Within PBEsol, Si: silicon with 3 Ag and 1 H added, structure beca3f is found to have an energy change from the start of -1.81 eV.